Calculated properties

AFQMC on cohesion (against r2SCAN) predicts that MgCa₂P₂ (Cmc2₁, #36) has an AFQMC correction to the cohesive energy of -0.12 eV per atom.
r2SCAN+rVV10 gives WTaAuTe₅ (P2/m, #10) a net spin moment of 0.0 Bohr magnetons per atom.
DD-RSH-CAM with spin-orbit coupling gives NbPO₅ (C222₁, #20) a calculated E_gap of 5.2 eV.
r²SCAN predicts that Zn₂HfMg (R3m, #160) has a formation enthalpy of -0.2 eV per atom.
r²SCAN gives BiW₇Hf₂ (P4/mmm, #123) a density of 16.78 g/cc, a formation energy with respect to competing phases of 135 meV per atom, an atomization energy per atom of 7.04 eV per atom and a DOS(E_F) of 0.43 per eV per atom.
r²SCAN predicts that In₂SiO₃ (P1, #1) has a calculated E_gap of 0.0 eV.
r2SCAN+rVV10 gives GeSb₂O₇ (C222₁, #20) a mean atomic volume of 11 A^3/atom.
r²SCAN predicts that the (1 3 0) face of FeKS₂ (C2/c, #15) has a surface energy per unit area of 0.2 J m-2.
r²SCAN gives Tc₄CN (P6̄m2, #187) a G of 210 GPa and a Young's modulus of 530 GPa.
r²SCAN gives Ni₃Ca₂ (P4₃32, #212) a net spin moment of 0.1 Bohr magnetons per atom.
r2SCAN+U predicts that MoHfO₄ (P4̄m2, #115) (remark: the magnetic order is undecided) has a net spin moment of 0.3 Bohr magnetons per atom.
r²SCAN predicts that WMn₄N₅ (I4̄, #82) has an incompressibility of 128 GPa.
HSE gives CuK₃Sb₂ (P2₁, #4) a calculated E_gap of 1.3 eV.
r²SCAN predicts that Co₄Si₃ (R3̄c, #167) (non-spin-polarized) has a mean atomic volume of 11 A^3/atom.
r²SCAN gives AuCa₄Sb₃ (C2/c, #15) a calculated E_gap of 1.1 eV.
vdW-DF-cx gives GaSe (C2/m, #12) a formation enthalpy of -0.5 eV per atom. As measured, GaSe (phase not stated) has a formation enthalpy of -35 kcal/mol, or -0.759 eV/atom (298 K, combustion calorimetry).
r²SCAN predicts that VAg₂LiO₄ (Pc, #7) has a density of 5.31 g/cc, a formation energy with respect to competing phases of 13 meV per atom and an atomization energy per atom of 4.60 eV per atom.
HSE gives ReBrCl₃ (Pbca, #61) a calculated E_gap of 2.5 eV.
r²SCAN predicts that Pd₅Tc (C2/m, #12) has a density of 11.72 g/cc, a formation energy with respect to competing phases of 75 meV per atom, an atomization energy per atom of 4.42 eV per atom and a DOS(E_F) of 0.90 per eV per atom.
GGA-PBEsol predicts that NiPd3Cu2 (P4/mmm) has a density of 10.84 g/cc, a formation energy with respect to competing phases of 27 meV per atom and a DOS(E_F) of 1.05 per eV per atom.
HSE06 fit to orders predicts that Fe₃O₄ (I4₁/amd, #141) (transition: Curie) has a mean-field estimate of the Curie point from J_ij fitted to HSE06 spin-configuration energies of 456 K, a θ_CW (HSE06, fit to magnetic configurations) of -356 K, a magnon bandwidth from HSE06 energy mapping of 75 meV and a spin-wave stiffness D from HSE06 energy mapping of 197 meV Å².
r2SCAN+U predicts that SnNiO₃ (Cmcm, #63) has a mean atomic volume of 11 A^3/atom.
HSE predicts that SrO₂ (Immm, #71) has a calculated band gap including spin-orbit coupling of 4.25 eV.
r²SCAN predicts that wurtzite LiF has a calculated E_gap of 8.6 eV. When LiF (Fm-3m) is measured, the band gap is 13.6 eV (direct, at zone centre).